Computed values

## an O vacancy in amorphous Ga-Zn oxide (Ga:Zn = 5:1), 174-atom sample no. 7
r2SCAN + transition-state theory results
remark: a learned potential made the glass; not checked against measurements
log₁₀(D / cm² s⁻¹) at 100 °C for E<sub>F</sub> = E<sub>CBM</sub>, including trapping at q = 0: -22.4
log₁₀(D / cm² s⁻¹) at 200 °C for E<sub>F</sub> = E<sub>CBM</sub>, including trapping at q = 0: -17.9
log₁₀(D / cm² s⁻¹) at 300 °C for E<sub>F</sub> = E<sub>CBM</sub>, including trapping at q = 0: -14.9
log₁₀(D / cm² s⁻¹) at 400 °C for E<sub>F</sub> = E<sub>CBM</sub>, including trapping at q = 0: -12.8

## gaseous Hf(NH2)2, name: diamidohafnium
PBE0-D3(BJ)//ωB97X-D3(BJ) results
remark: not checked against measurements; the spin-orbit correction may lower a closed shell slightly too much
vertical ionization potential: 6.40 eV
ionization energy (adiabatic): 6.10 eV

## bond scission in Ta(HF)NF* to give TaNF* and HF* on the N-terminated ε-TaN(10-11) slab
rev-vdW-DF2 results
remark: freeing the products takes more than this barrier; a reactant or product has no intact minimum
stretched Ta-F bond length in the TS geometry (bond breaking): 3.18 Å
absolute value of the transition-state imaginary frequency, frozen slab: 35 cm⁻¹
Bader charge on the adsorbate in the transition state (net): 0.03 e
ZPE correction to E<sub>a</sub>,fwd: 0.06 eV

## zinc blende Ge<sub>0.5</sub>Si<sub>0.5</sub>, N interstitial defect (N<sub>i</sub>), ordered approximant, net defect charge -1 e
HSE results
remark: from a small supercell, whose images affect the defect strongly
on-site force constant of N along the softest direction: 2.6 eV/Å²
on-site IFC of N (intermediate axis): 13.1 eV/Å²
N self-force constant along the stiffest principal axis: 39.7 eV/Å²

## one Cs atom on free-standing monolayer h-BN with a single N vacancy
r2SCAN+rVV10 results
remark: not checked against measurements; assumes that the spin changes freely
crossing barrier from the upper face to the lower face, with the landed adatom as initial state: 10.03 eV
activation energy for passing through the sheet from below, starting from the landing site: 10.03 eV

## amorphous In-Ga mixed oxide with a molar In-to-Ga ratio of 1:5, O atom (bonded to 1 In and 2 Ga; 3.73 Å from the defect) at interstitial H (charge +1; as a hydroxyl; nearest metals Ga at 2.3 Å, Ga at 2.6 Å, Ga at 2.6 Å, Ga at 2.7 Å and Ga at 2.9 Å)
LAK on r2SCAN geometries results
remark: such values missed their lab check; a learned potential made the glass
NQCC C_Q for ¹⁷O: 4.40 MHz

## SiH<sub>2</sub>F adsorbed on the Ru (0001) facet
rev-vdW-DF2 results
remark: some starts fell apart, so it may be short-lived
adsorbate net charge from Bader charge analysis: 0.16 e
work function change upon adsorption at one adsorbate per 1.02 nm²: 0.09 eV
wavenumber of the stiffest harmonic adsorbate mode: 1742 cm⁻¹

## V_O + NH near the interface of a-SiO<sub>2</sub> on a-InGaZnO<sub>4</sub> (model no. 2), distance from interface 2 into the amorphous InGaZnO<sub>4</sub>: 0.5 Å
r²SCAN results
remark: one site in one model; this method missed its lab check
N-H bond distance, charge state 0: 1.021 Å
harmonic-approximation N-H stretch wavenumber ν̃ at q = 0: 3427 cm⁻¹
anharmonic ν̃(N–H) stretch, charge state 0: 3278 cm⁻¹
harmonic vibrational frequency of the N-D stretch, charge 0: 2504 cm⁻¹
anharmonic ν(N-D), q = 0: 2424 cm⁻¹